Computed values

HfZrN₂ (P6̄m2) / PBE / formation energy from the elements: -1.72 eV/atom
tetragonal InTe (I4/mcm), (100) facet, 12.9 Å thick film / HSEsol / E_vac − E_VBM: 5.35 eV
InSn (C2/m), (010) facet, 10.2 Å thick film / WC / density of states within about 0.2 eV of the Fermi energy: 0.508 states/eV per atom
InAlAs2 (P-3m1), (10-10) surface, 6.7 Å film / PBEsol+D3(BJ) (remark: doubtful) / density of states within about 0.2 eV of the Fermi energy: 0.406 states/eV per atom
HfTiV₂Zn₁₂ (I4/mmm) / r2SCAN / calculated electronic band gap: 0.00 eV
In₃Ga₂AsSb₄ (R3m) / LDA / density of states within about 0.4 eV of the Fermi energy: 0.086 states/eV per atom
Ge₂N₂O (Cmc2₁), Liᵢ⁰ center, 30 atoms per supercell, pure elements as reference / PBEsol / E_f: -0.61 eV
WN (P6₃mc), (101̄0) facet, 5.0 Å thick film / PBEsol (remark: doubtful) / density of states within about 0.4 eV of the Fermi energy: 0.800 states/eV per atom